PBEsol gives tetragonal CaNi₂GeSi (P4/nmm) an electronic density of states near the Fermi level (within about 0.4 eV) of 0.567 states/eV per atom.
MS-PBEl predicts that tetragonal ordered TiTa₀.₅Nb₀.₅Bi (P4mm) ((1+1) SL) (remark: doubtful: the average over energy may be far from the value at the Fermi level itself, and can even change the other way) has an electronic density of states near the Fermi level (within about 0.4 eV) of 0.683 states/eV per atom.
PBEsol predicts that NbAg (Cmme) has a mean atomic volume of 17 Å³ per atom.
r2SCAN predicts that orthorhombic TiTaRe₂Mo₂ (Imm2) ((1+1) SL) has a mean atomic volume of 17 Å³ per atom.
SCAN predicts that monoclinic Sb₃TeS (P2/m) ((1+1) SL) (remark: doubtful: it includes the strain energy of another functional's geometry) has a ΔEf of 0.0 eV/atom.
r2SCAN+rVV10 predicts that tetragonal ordered Ba₀.₅Sr₀.₅ZnSi (P4mm) (remark: doubtful: it includes the strain energy of another functional's geometry) has a ΔEf of -0.4 eV/atom.
SevenNet-0 (machine-learned potential) predicts that tetragonal U₂SbAsSe₂ (P4̄m2) ((1+1) SL) has an elastic-constant Debye temperature TD of 205.5 K.
r2SCAN predicts that Li2Lu2Pd2SiGe (P3m1) (3 + 3 superlattice) has a mean atomic volume of 16 Å³ per atom.
WC predicts that Cd2Ti4SiC (P2/m) (1 + 1 superlattice) (remark: doubtful: it includes the strain energy of another functional's geometry) has a ΔEf of -0.3 eV/atom.
PBEsol gives tetragonal Co₂PtGa₃ (P4/mmm) an electronic density of states near the Fermi level (within about 0.4 eV) of 0.422 states/eV per atom.
AM05 predicts that tetragonal HfInN₂ (P4/nmm) ((2+2) SL) has a calculated band gap of 0.0 eV.
LDA predicts that tetragonal PtPdSi (P4/nmm) has an electronic density of states near the Fermi level (within about 0.4 eV) of 0.227 states/eV per atom.
LDA predicts that Ca2Sn4Se3S3 (P2/c) (2 + 2 superlattice) has a calculated band gap of 0.2 eV.
r2SCAN gives CaMg2S3 (P-3m1) a ΔEf of -1.9 eV/atom.
PET-OMat-S (machine-learned potential) predicts that orthorhombic CoNiFe₂ (Imm2) has a mean atomic volume of 11 Å³ per atom.
r2SCAN gives tetragonal ScPtPdZn (I4̄m2) an electronic density of states near the Fermi level (within about 0.4 eV) of 0.377 states/eV per atom.